DFT-r2SCAN gives a molecule of O2 occupying an interstice in an amorphous oxide of Ga and Zn in the atomic ratio 5:1 (charge -1, as a superoxide ion, with O bonded to Ga at 2.12 Å, Ga at 2.26 Å, and O bonded to Ga at 2.18 Å) (remark: a learned potential made the glass) a d_O–O of 1.319 Å, a highest local vibrational mode frequency of the defect (harmonic, frozen host) of 1177 cm^-1 and a Bader charge averaged over those O atoms of -0.38 e.
DFT-r2SCAN gives the F-Si pair (F_O–Si_La) in A-La2O3 (charge 0, at a 4-fold site of O, C1 but nearly Cs symmetry, local vibrational mode: the highest of 2) (remark: its lab check passed, but had no case like this) a wave number within the harmonic approximation of 669 cm^-1 and a harmonic frequency with the defect's ²⁸Si replaced by ³⁰Si of 663 cm^-1.
r²SCAN+rVV10 gives CHF3 on GaN(0001), top Ga atoms three-quarters NH2-terminated and one-quarter NH3-terminated (not dissociated, surface concentration 0.95E14 cm-2) (remark: the slab has an unscreened polarization field) an E_def(surface) of 0.02 eV, an adsorbate preparation energy of 0.00 eV, an interaction energy of the strained adsorbate and surface in the distortion/interaction analysis of -0.28 eV, a ΔEc,nl on adsorption (nonlocal dispersion term) of -0.13 eV, an adsorption ΔZPE of 0.01 eV and a largest harmonic wavenumber of the adsorbed species of 3101 cm^-1.
scalar-relativistic LDA gives the La + Re system (two neutral atoms in free space) (for the lowest-energy unrestricted determinant found) (remark: unlike r2SCAN's) a number of excess majority-spin electrons at a distance of 0.7 Å of 2, a number of excess majority-spin electrons at a distance of 0.8 Å of 2 and a number of excess majority-spin electrons at a distance of 1.8 Å of 0.00.
r²SCAN+rVV10 predicts that the reaction Cu(acac)2 → Cu(acac)* + acac* (dissociative adsorption) on pristine Al(111) surface (periodic surface cell, 1.10 nm²) (remark: this method missed its lab check on barriers; a barrierless path may exist; a higher saddle may lie on the way; crowded by its periodic images; the saddle covers only a later part of the step; the saddle covers only part of the step) has a reverse activation energy of 0.48 eV.
DFT-r2SCAN predicts that a Zn atom (bonded to 4 O; 3.58 Å from the defect) at interstitial H (charge -1; as a hydroxyl; nearest metals Zn at 2.4 Å, Zn at 2.4 Å, Zn at 2.4 Å, Ga at 2.6 Å and In at 2.7 Å) in amorphous indium gallium zinc oxide with an atomic ratio of In:Ga:Zn = 5:1:6 (remark: such values missed their lab check; a learned potential made the glass; it may ionize in a larger cell; metals trap two of the electrons, and in HSE06 such forms are almost never as stable as charge +1; includes a lasting rearrangement of the glass) has a C_Q (e²qQ/h) of ⁶⁷Zn of 16.4 MHz and a quadrupolar asymmetry of 0.49.
harmonic transition-state theory on RPBE//rev-vdW-DF2 predicts that the reaction Rh(acac)(CO)2* → Rh(acac)(CO)* + CO* on Rh(211) precovered with 1.7 acac per nm² (1.78 nm² cell, acac: acetylacetonate) (remark: any barrier to entering the layer is left out; may be too fast, as any rise to the separated fragments isn't counted) has a log10 of the reactive sticking probability at 300 °C, assuming no blocking by the layer of -9.3.
r²SCAN ΔSCF on r²SCAN+rVV10 geometries gives a C atom (bonded to O and W, and to N of the surface; C-O 1.33 Å, C-W 2.22 Å, C-surface N 1.35 Å) of intact adsorbed W(CO)6 on bare AlN(10-10) surface (coverage 1.08 × 10¹⁴ cm⁻²) (remark: its lab check passed, but had no case like this; at best metastable, as a reacted form is lower; a bond of the surface opens; less sure, as electrons probably drifted into a level that the hole pulls down) a C 1s core ionization energy (relative to the vacuum level of the surface with no adsorbate, calibrated using one experimental peak) of 290.90 eV.
HSE06+D3(BJ) predicts that an O dangling bond (backed by one Si) with added H near the interface of amorphous SiO2 on monolayer MoS2 (1.1 Å into the amorphous SiO2 from interface 1) (remark: one site in one model; includes a wider rearrangement of the stack; the defect moves or rebonds away from this site; a lower structure may be missing; this method missed its lab check) has a H binding energy vs. the free atom, positive when bound, EF at the 1L-MoS2 VBM of 4.79 eV.
rev-vdW-DF2 gives the band of the Si-O stretch of OH bonded to Hf and Si (one mode per cell) at the reacting site after the step O-HfCl3* + H2O2 → O-HfCl2(OOH)* + HCl (earlier: HfCl4 binds at O-H and loses Cl as HCl) on OH-terminated α-cristobalite SiO2(101) with 4.9 single Si-OH groups per nm² (supercell cross-section 1.6 nm²) (remark: the product may have lower forms) an average length of the stretching bonds of 1.692 Å.
PBEsol ΔSCF on r²SCAN+rVV10 geometries predicts that a surface Ga atom (bonded to 3 O, and to Cl of the adsorbate; 0.1 Å above the adsorbate-free surface's top heavy atom; Ga-O 1.77 to 1.91 Å, Ga-adsorbate Cl 2.30 Å; one of 2 alike) beside reacted ZrCl4 (split into Cl3Zr (on Ga and O) and Cl (on Ga)) on bare β-Ga2O3 (010) surface (coverage 0.73 × 10¹⁴ cm⁻²) (remark: its lab check passed, but had no case like this; the surface is metastable, as it has a lower form; its calibration, in a metal, may not carry over; other products may be lower) has a Ga 2p3/2 core ionization energy (relative to the vacuum level of the surface with no adsorbate, calibrated using one experimental peak) of 1123.02 eV.
BEEF-vdW on rev-vdW-DF2 geometries gives an ordered monolayer of the thiol C8H18S (R-SH → RS* + ½ H2, R = octyl) on bare Cu(110) (3.72 molecules per nm², 1 per cell) (remark: this kind of calculation missed its lab check; without the metal adatoms that real thiolates bind; such changes were mostly too negative; a thicker slab binds a little more weakly) a work function difference (coated minus uncoated) of -0.51 eV.
DFT (LDA) gives La,W-codoped polar orthorhombic HfO2 (Pca2₁) with 6.25% La and 3.12% W on the cation sites (fully relaxed, single Hf29La2WO64 SQS) (remark: not checked against measurements) a polycrystalline bulk modulus in the Hill approximation of 223 GPa and a shear modulus G (VRH) of 109 GPa.
PBEsol on r²SCAN geometries gives amorphous TiSi with one added P atom (starting positions at the largest voids, after relaxation, mean over sites) (remark: the same calculation in r2SCAN missed its lab check; a learned potential made the glass; other atoms move most in some hops; single hops understate the barrier to diffusion) a lowest single-hop migration barrier of 0.83 eV and an E_sol at the TS of the minimum-barrier hop (vs. bulk P) of 0.29 eV.
LAK on r²SCAN geometries predicts that an O atom (bonded to 1 In and 2 Ga; 3.76 Å from the defect) at interstitial H (charge +1; as a hydroxyl; nearest metals Ga at 2.4 Å, Zn at 2.6 Å, Ga at 2.7 Å, Ga at 2.9 Å and Zn at 3.0 Å) in amorphous In-Ga-Zn oxide (In:Ga:Zn = 1:3:2) (remark: such values missed their lab check; a learned potential made the glass) has a ¹⁷O quadrupole coupling C_Q (eQV_zz/h) of 5.29 MHz.
HSE06 at r²SCAN's lattice predicts that Al on Si's site next to interstitial Ni in diamond cubic Si (Fd-3m) (charge -1, Cs symmetry, atom: the defect's Al, with 4 Si and 1 Ni as neighbours) has an Einstein frequency along the stiffest axis (all other atoms fixed, 64-site supercell, single k-point) of 410 cm^-1.
DFT-r2SCAN predicts that a Zn atom (bonded to 4 O; 2.49 Å from the defect) at interstitial H (charge +1; as a hydroxyl; nearest metals Zn at 2.4 Å, Zn at 2.5 Å, In at 2.6 Å, Zn at 2.6 Å and Zn at 3.0 Å) in a-InZnO (In:Zn = 2:1) (remark: such values missed their lab check; a learned potential made the glass) has a C_Q (e²qQ/h) of ⁶⁷Zn of 15.4 MHz and a quadrupolar asymmetry of 0.52.
DFT-r2SCAN predicts that an O atom (bonded to 3 In and 1 Zn; 2.59 Å from the defect) at interstitial H (charge -1; as H on metal; nearest metals In at 1.9 Å, In at 2.0 Å, In at 2.7 Å, In at 2.9 Å and In at 3.5 Å) in amorphous indium gallium zinc oxide with an atomic ratio of In:Ga:Zn = 4:1:1 (remark: such values missed their lab check; a learned potential made the glass; usually not the lowest form at this charge) has a ¹⁷O quadrupole coupling C_Q (eQV_zz/h) of -1.71 MHz and a quadrupolar asymmetry of 0.36.
HSE06 at r²SCAN's lattice gives the O-H pair (O_As–H_i) in zinc-blende AlAs (#216) (charge +2, Cs symmetry, local vibrational mode: the highest of 7, mainly a stretch of O-H) an ω_harm (64-site cell, 1 k-point) of 3592 cm^-1.
DFT-r2SCAN predicts that Cl at an interstitial site in CHf (#225) (other low-energy position, Cl in place of a host C pushed off-site, Cl neighbors Hf ×6 and C ×6, Cl offset 0.04 Å from the nearest regular C lattice site) has a QTAIM atomic charge q(Cl) of -0.91 e and a Bader atomic volume of chlorine of 16.3 Å^3.
DFT-HSE06 predicts that the Al-P pair (Al_Si–P_Si) in hafnon (HfO4Si) (charge +1, spin 1/2, about Cs symmetry, nucleus: O with 1 Si at 1.63 Å and 2 Hf at 2.12 to 2.27 Å, 2.81 Å from the atom with the most spin, mean of 2 alike) has an isotropic ¹⁷O hyperfine constant A_iso of -2.63 MHz, an anisotropic part b of the ¹⁷O hyperfine interaction (A∥ = a_iso + 2b) of -3.17 MHz, an oxygen-17 quadrupole coupling constant (QCC) of -2.67 MHz, a η_EFG of 0.82, an integrated spin magnetization in the atom's Voronoi volume of 0.015 electrons and a PAW-sphere p spin population of the atom of 0.015 electrons.
rev-vdW-DF2 predicts that an ordered monolayer of the phosphonic acid C6H7O3P (R-PO(OH)2 → RPO3H* + ½ H2, R = phenyl) on clean nickel (111) surface (packing density 3.85 molecules/nm², 2 per supercell) (remark: this kind of calculation missed its lab check; such changes were mostly too negative) has a work function difference (coated minus uncoated) of -1.86 eV.
r²SCAN ΔSCF on HSE06 geometries predicts that an O atom (bonded to 1 Si at 1.58 Å and 1 Hf at 2.06 Å with an angle of 99°; 6.6 Å from the defect's centre; 0.6 Å into the amorphous SiO2 from the interface) at an O vacancy with added H (charge +1; 0.4 Å into the orthorhombic Hf0.5Zr0.5O2 from the interface) in a stack of o-phase Hf0.5Zr0.5O2(100) on an amorphous SiO2 layer (remark: atoms' shifts narrowly missed their lab check; one small model of the interface; the alloy is an ordered stand-in; includes a wider rearrangement of the stack) has a defect-induced shift in the O 1s binding energy of the same atom of 0.11 eV.
RPBE on rescaled rev-vdW-DF2 geometries predicts that inward diffusion of S at the Ta(110) surface (1.6 S atoms/nm², from its most stable site up to 2.15 Å deep to that 2.15 to 4.3 Å deep) (remark: not checked against measurements; a host atom moved far off its site; the saddle leads to a state with a displaced host atom) has an overall activation barrier Ea (not ZPE-corrected) of 1.85 eV.
rev-vdW-DF2 predicts that the reaction Ru(CH2CHCHCH2)(CO)3* → Ru(CO)3* + CH2CHCHCH2* on Ru(0001) precovered with 7.5 CO per nm² (1.59 nm² cell) (remark: the saddle has no imaginary mode on a rigid slab) has a Ru-C separation at the saddle point for the dissociating bond of 2.52 Å, a net adsorbate charge at the transition state from Bader analysis of -0.77 e and a ZPE correction to the forward barrier of -0.10 eV.
DFT-HSE06 predicts that a vanadium-for-Al substitution in corundum (Al2O3) (charge 0, spin 1, about C3 symmetry, nucleus: Al with 6 O at 1.85 to 1.99 Å, 2.69 Å from the atom with the most spin) (remark: the isotropic part lacks core polarization) has a smallest-magnitude principal component of A(²⁷Al) of 0.74 MHz, an intermediate-magnitude principal component of A(²⁷Al) of -1.81 MHz and a principal ²⁷Al hyperfine coupling of largest magnitude of -1.81 MHz.
DFT-r2SCAN gives Ge migration by the vacancy mechanism in Ru2Al3 (I4/mmm) (starting from Ge on Ru's site and a vacancy of Ru, whose lowest pair has Ge moved to Al's site) a QTAIM (Bader) net atomic charge of Ge at the saddle point of 0.01 e, a Ge magnetic moment at the saddle point of 0 μB, a relaxation volume ΔV_rel at the transition state of 8.7 Å^3, a minimum Ge-Ru distance at the transition state of 2.39 Å and a minimum Ge-Al distance at the transition state of 2.65 Å.
DFT-PBEsol predicts that the band of the N-H stretch of weakly hydrogen-bonded NH bonded to two Si (one mode per cell) at the reacting site after the step N-H* + SiCl4 → N-SiCl3* + HCl on β-Si3N4(0001) with 6.0 NH2 and 6.0 NH per nm² (1.5 nm² cell) (remark: not checked against measurements; the product may have lower forms) has an infrared intensity I⊥ (per cell, field perpendicular to the surface plane) of 18 km/mol.
HSE06 on r²SCAN geometries gives a single Mo interstitial in densified amorphous SiO2 (mean over the most stable site of each cell) (remark: not checked against measurements; the glass is a bond-switching model) a (3+/2+) defect level above the top of the valence band of 2.02 eV, a (2+/1+) defect level above the top of the valence band of 3.59 eV and a (1+/0) defect level above the top of the valence band of 4.50 eV.
CCSD(T)//ωB97X-D3(BJ) gives the vapor-phase ligand metathesis of InCl3 with In(CH3)3 giving In(CH3)Cl2 and In(CH3)2Cl (remark: not checked against measurements) an enthalpy change from reactants to products at 298 K of -60.4 kJ/mol.
harmonic transition-state theory on RPBE//rev-vdW-DF2 predicts that the reaction MoO2Cl2* → MoO2Cl* + Cl* on Si-terminated Mo3Si(110) precovered with 7.4 CH3 per nm² (1.35 nm² cell) (remark: the layer has a lower arrangement that the search missed; the saddle has no imaginary mode on a rigid slab; the surface itself rearranges; the layer rearranges into a higher form than its reference, and a lower one may exist; may be too fast, as any rise to the separated fragments isn't counted) has a log10 of the reactive sticking probability at 300 °C, assuming no blocking by the layer of -28.0.
DFT-r2SCAN predicts that extra N atom at an interstitial site near the SiO2/Si3N4 interface (in amorphous Si3N4, 1.3 Å from interface 1, coordinated by 1 N and 1 Si in charge state +1 and by 1 N and 2 Si in charge state -1) (remark: one site in one model; the same calculation in HSE06 missed its lab check) has a spacing of the (q/q−1) and (q+1/q) charge transition levels, U_eff = ε(q/q−1) − ε(q+1/q), at q = 0 of 1.97 eV.